Computed values

one-shot HSE06 on r²SCAN+rVV10 orbitals and geometries gives a free-standing (100) film of 8 cation layers cut from tetragonal (P42/nmc) ZrO2 (indexed on a 3.6 × 3.6 × 5.2 Å cell, with 3 × (O replaced by NH) on each face per 37 Å² cell) (remark: not checked against measurements) a relative energy of the parent bulk polymorph, referenced to bulk monoclinic P21/c of 96.6 meV per cation.
LDA on r²SCAN+rVV10 geometries gives a free-standing (011) slab of polar orthorhombic (Pca21) HfO₂ with 8 cation layers (top and bottom surfaces each with 3 adsorbed HCl per 37 Å² cell, polar direction c) (remark: not checked against measurements) a relative energy of the parent bulk polymorph, referenced to bulk monoclinic P21/c of 48.6 meV per cation.
PBEsol on r²SCAN+rVV10 geometries predicts that a free-standing (010) slab of polar orthorhombic (Pca21) Hf₀.₅Zr₀.₅O₂ with 3 cation layers (polar c axis, layer-by-layer Hf/Zr ordering, no adsorbates) (remark: not checked against measurements) has a relative energy of the parent bulk polymorph, referenced to bulk monoclinic P21/c of 55.2 meV per cation.